{"formula": "Sc2PSe", "sg": "Pmmn", "case": "+1.5% biaxial strain in the (001) plane, other dimensions held", "xc": "hybrid DFT (HSE06)", "calculated E_gap [eV]": 0.00}
{"formula": "ordered Si₀.₅Ge₀.₃₇₅Sn₀.₁₂₅", "sg": "Pmm2, no. 25", "case": "biaxially strained by +4.5% in the (010) plane", "xc": "DFT (LDA)", "strain energy [meV/atom]": 45.47, "avg. in-plane stress (+ = tension) [GPa]": 6.837}
{"formula": "Nb₁₀Sn₇", "sg": "P3̄1m, no. 162", "xc": "PET-OMat-S (machine-learned potential)", "mean atomic volume [Å^3/atom]": 19.9}
{"formula": "PbSnZnSe3", "sg": "I4mm", "xc": "DFT (r2SCAN)", "remark": "doubtful: the average over energy may be far from the value at the Fermi level itself, and can even change the other way", "D(E) averaged from about 0.2 eV below to about 0.2 eV above EF [states/eV per atom]": 0.091}
{"formula": "BaSr2Hg4", "sg": "Immm", "case": "-4.5% biaxial strain in the (001) plane", "xc": "DFT (PBEsol)", "mean atomic volume [Å^3/atom]": 30.2}
{"formula": "mercury chromite (HgCr₂O₄)", "sg": "I4₁/amd, no. 141", "case": "biaxially strained by -3% in the (100) plane", "xc": "GW (G₀W₀@r2SCAN)", "calculated E_gap [eV]": 1.63}
{"formula": "Zr₃PtNiAgAl₃", "sg": "P6̄2c, no. 190", "xc": "DFT (PBEsol)", "D(E) averaged from about 0.4 eV below to about 0.4 eV above EF [states/eV per atom]": 0.572, "relative energy E_rel (reference: P6̄ ordering) [meV/atom]": 6.621}
{"formula": "Rb₃TaSe₄", "sg": "I4̄3m, no. 217", "xc": "DFT (PBEsol)", "softest optical mode frequency at q = 0 (negative if unstable) [cm-1]": 36.77}
{"formula": "Ca3HfRh8", "sg": "P3m1", "xc": "hybrid DFT (HSE06)", "D(E) averaged from about 0.4 eV below to about 0.4 eV above EF [states/eV per atom]": 0.528}
{"formula": "Cd₄SnSTe₄", "sg": "R3̄m, no. 166", "xc": "hybrid DFT (HSE06)", "remark": "doubtful: it includes the strain energy of another functional's geometry", "ΔEf [eV per atom]": -0.38}
{"formula": "Li2HgSiSe3Te", "sg": "Cc", "xc": "MACE-MPA-0 (machine-learned potential)", "bulk modulus [GPa]": 27}
{"formula": "ZrRuCoGe", "sg": "F4̄3m, no. 216", "xc": "DFT (r2SCAN)", "Debye temperature (elastic) [K]": 355.3}